DFT results

Task: estimate the r2SCAN+D3(BJ) result for a sheet of HfSnS4 (space group Pmc21) (1 layer).
Answer: cleavage energy 0.29 J/m2

Task: estimate the r2SCAN+D3(BJ) result for a 2D form of Zr<sub>2</sub>Sn<sub>2</sub>S<sub>7</sub>Se (space group No. 6) (2L).
Answer: cleavage energy 0.32 J/m2

Task: estimate the rev-vdW-DF2 result for a 2D form of As<sub>3</sub>Se<sub>4</sub> (space group No. 166) (1-layer slab).
Answer: cleavage energy 0.36 J/m2

Task: estimate the r2SCAN+D3(BJ) result for a 2D form of arsenic triselenide (As<sub>2</sub>Se<sub>3</sub>) (space group No. 164) (2L).
Answer: cleavage energy 0.34 J/m2

Q: What does rVV10 give for a 2D form of MnPdTe<sub>2</sub> (space group No. 160) (3L)?
A: The cleavage energy is 0.52 J/m2.

Q: What does r2SCAN+D3(BJ) give for a 2D form of ordered HfS<sub>1.5</sub>Se<sub>0.5</sub> (space group No. 6) (3L)?
A: The cleavage energy is 0.35 J/m2.

Task: estimate the r2SCAN+D3(BJ) result for a sheet of Hf2TiS2Se4 (space group C2/m) (1 layer).
Answer: cleavage energy 0.36 J/m2

Q: What does MACE-MPA-0+D3(BJ) (machine-learned potential) give for a 2D form of ordered HfS<sub>0.5</sub>Se<sub>1.5</sub> (space group No. 11) (2L)?
A: The cleavage energy is 0.46 J/m2.

Q: What does r2SCAN+rVV10 give for a 2D form of SnMoS<sub>3</sub>Se (space group No. 12) (1-layer slab)?
A: The cleavage energy is 0.32 J/m2.

Task: estimate the rVV10 result for a 2D form of Al<sub>2</sub>Te<sub>5</sub> (space group No. 12) (1-layer slab).
Answer: cleavage energy 0.35 J/m2

Q: What does rVV10 give for a 2D form of In<sub>2</sub>S<sub>2</sub>Se (space group No. 166) (1-layer slab)?
A: The cleavage energy is 0.38 J/m2.

Q: What does r2SCAN+D3(BJ) give for a 2D form of ordered GaSe<sub>0.5</sub>S<sub>0.5</sub> (space group No. 160) (1-layer slab)?
A: The cleavage energy is 0.26 J/m2.